Calculated properties

Compound  Symmetry  Case  Method  Result
Ba3Ge4Te  Pnma  -  r2SCAN+rVV10  formation energy -1.0 eV per atom
KTl7U2O10  P1  N on O's site  r2SCAN, against HSE06's band edges  defect's donor level, below the conduction-band bottom 2.07 eV; dopant acceptor level above the valence-band top 0.59 eV; defect's deepest level, from the nearer band edge 0.59 eV
alluaudite-type Na3In2(PO4)3(110) surface  -  -  r²SCAN  ionization potential 6.3 eV
rhodium copper hydride RhCu3H  P3m1  (0001) face  RPBE  adsorption energy of O by RPBE 0.67 eV; adsorption energy of CH by RPBE 1.91 eV; adsorption energy of O less that of CH by RPBE -1.24 eV
Y-Hf compound YHf2  P6/mmm  -  r²SCAN  net magnetic moment 0.0 μB per atom
magnesium mercury rhenium telluride Mg7Hg6ReTe14  R3  -  r2SCAN+rVV10  volume 34 Å³ per atom
In5O5(OH)Cl4  P21/m  -  optB86b-vdW  density 4.75 g/cm³; energy above competing phases 28 meV/atom
Ca-Ga compound Ca5Ga2  C2/c  -  r²SCAN  computed band gap 0.0 eV
zirconium tin oxide Zr2SnO2  I4/mmm  -  GGA-PBEsol  net magnetic moment 0.0 μB per atom
Ag2Cu2Te3I2  P-3m1  -  r2SCAN+rVV10  volume 27 Å³ per atom
scandium oxyiodide  P63/m  -  HSE  volume 29 Å³ per atom
Cr-Os-Ag compound Cr3Os2Ag2  I4/mmm  -  r²SCAN  net magnetic moment 1.1 μB per atom
La7Sc8ThO24  Pm  -  r²SCAN  bulk modulus 167 GPa
ordered Ba2.5Sr0.5MgSi2O8  P3m1  -  r²SCAN  density 5.07 g/cm³; energy above competing phases 9 meV/atom; cohesive energy 6.05 eV/atom
hafnium palladium telluride Hf5Pd25Te8  I4/m  -  r²SCAN  net magnetic moment 0.0 μB per atom
ThHfCN  R3m  -  r²SCAN  net magnetic moment 0.0 μB per atom